Calculated properties

- theta-alumina, oxygen vacancy complexed with an oxygen vacancy (V_O–V_O), charge -1, spin 1/2, on the O site with 3 Al at a mean 1.83 Å and the O site with 3 Al at a mean 1.79 Å, about C1 symmetry, nucleus: Al with 3 O at 1.80 to 1.91 Å, 2.97 Å from the atom with the most spin: HSE06 (remark: the isotropic part lacks core polarization) aluminum-27 A-tensor principal value closest to zero 153 MHz, intermediate-magnitude principal value of the ²⁷Al hyperfine tensor 158 MHz, largest-magnitude principal value of the ²⁷Al hyperfine tensor 187 MHz
- 2H-aluminum nitride, hydrogen at an interstitial site complexed with a lithium-on-aluminum substitution (H_i–Li_Al), charge 0, spin 1/2, about Cs symmetry, nucleus: Al with 4 N at 1.87 to 1.89 Å, 1.89 Å from the atom with the most spin, mean of 2 alike: HSE06 (remark: the isotropic part lacks core polarization) aluminum-27 A-tensor principal value closest to zero -25.9 MHz, intermediate-magnitude principal value of the ²⁷Al hyperfine tensor -28.6 MHz, largest-magnitude principal value of the ²⁷Al hyperfine tensor -29.6 MHz